Formula	System	Functional	Remark	Transition-state energy relative to the adsorbed state [eV]	Transition-state energy relative to the separated reactants [eV]	Reverse reaction barrier relative to the adsorbed product state [eV]	Overall energy barrier including desorption (largest rise from any state to a later one) [eV]
α-cristobalite SiO2(101) with 4.9 single silanols per nm²	reaction O-H* + SiPh(OMe)3 → O-SiPh(OMe)2* + MeOH (first ligand exchange), 1.63 nm² cell	RPBE//r2SCAN+rVV10	r2SCAN+rVV10 missed its lab check on barriers; a higher saddle may lie on the way	1.55	1.60	1.73	1.60